silicon (100)-(2×1) with a single fluorine on each dimer atom, etch step (*Si)2GeF2 → the surface without it + GeF2(g) (GeF2 leaving; once the site has reacted with 1 F2; Ge in place of the reacting Si atom), 1.18 nm² cell / HSE06-D3(BJ)//r2SCAN+rVV10 with a ωB97M-V cluster correction (remark: r2SCAN+rVV10 missed its lab check on barriers) / energy barrier 2.24 eV / reverse barrier height referenced to the adsorbed products 0.35 eV / overall activation energy with desorption included, taken as the largest climb from any state to a later one 2.31 eV
dried a-SiO2 substrate with strained Si exposed at the surface and free OH at 1.4 groups/nm², reaction O-H* + AsH3 → O-AsH2* + H2, 1.45 nm² cell / rev-vdW-DF2//r2SCAN+rVV10 (remark: r2SCAN+rVV10 missed its lab check on barriers; one patch of a glass that a learned potential made; the slab has a lower form) / E_a from the adsorbed state 2.31 eV / apparent activation energy relative to the separated reactants 1.95 eV